First-principles data

Calculations on BiCuVO$_{4}$(O$_{2}$) (P2$_{1}$/c, no. 14) with r2SCAN+rVV10 yield a mass density of 6.03 g/cm³, a formation energy with respect to competing phases of 182 meV/atom and a cohesion energy of 4.65 eV per atom. With r2SCAN, we obtain for LiLa7Fe6C14 (Amm2) a mass density of 6.11 g/cm³, a formation energy with respect to competing phases of 42 meV/atom, a cohesion energy of 6.05 eV per atom and a total DOS at the Fermi energy of 0.25 per eV per atom. Calculations on ZnAl$_{2}$GeSe$_{6}$ (P2$_{1}$2$_{1}$2, no. 18) with r2SCAN+rVV10 yield a mass density of 4.51 g/cm³, a formation energy with respect to competing phases of 15 meV/atom and a cohesion energy of 3.70 eV per atom. With r2SCAN, we obtain for CsHgS (Cmmm, no. 65) a mass density of 4.56 g/cm³, a formation energy with respect to competing phases of 84 meV/atom and a cohesion energy of 2.15 eV per atom. With r2SCAN+U, we obtain for molybdenum pentoxide (P-1, no. 2) a mass density of 4.17 g/cm³ and a formation energy with respect to competing phases of 34 meV/atom. With r2SCAN, we obtain for NaScGaZr$_{2}$N$_{5}$ (R3m, no. 160) a mass density of 5.25 g/cm³, a formation energy with respect to competing phases of 25 meV/atom and a cohesion energy of 5.83 eV per atom. Calculations on Pd2Ir2S5 (P1) with r2SCAN+rVV10 yield a mass density of 8.49 g/cm³, a formation energy with respect to competing phases of 118 meV/atom, a cohesion energy of 4.76 eV per atom and a total DOS at the Fermi energy of 0.21 per eV per atom. With r2SCAN+U+rVV10, we obtain for FeGeF$_{7}$ (Imma, no. 74) a mass density of 3.71 g/cm³ and a formation energy with respect to competing phases of 1 meV/atom. Calculations on Ag$_{2}$NbO$_{3}$ (P-3, no. 147) with r2SCAN yield a mass density of 6.85 g/cm³, a formation energy with respect to competing phases of 21 meV/atom, a cohesion energy of 5.17 eV per atom and a total DOS at the Fermi energy of 0.06 per eV per atom. With r2SCAN, we obtain for TiFeCoSi (Fm-3m, no. 225) a mass density of 6.86 g/cm³, a formation energy with respect to competing phases of 36 meV/atom, a cohesion energy of 5.26 eV per atom and a total DOS at the Fermi energy of 0.24 per eV per atom. Experimentally, AlPO4 (trigonal, P3121) has a density of 2.566 g/cm³ (293 K). With r2SCAN+rVV10, we obtain for aluminum phosphate (I-4, no. 82) a mass density of 1.81 g/cm³, a formation energy with respect to competing phases of 46 meV/atom and a cohesion energy of 5.96 eV per atom. With r2SCAN+rVV10, we obtain for Y$_{4}$FeAs$_{4}$O (I4mm, no. 107) a mass density of 5.48 g/cm³, a formation energy with respect to competing phases of 107 meV/atom, a cohesion energy of 5.53 eV per atom and a total DOS at the Fermi energy of 0.30 per eV per atom.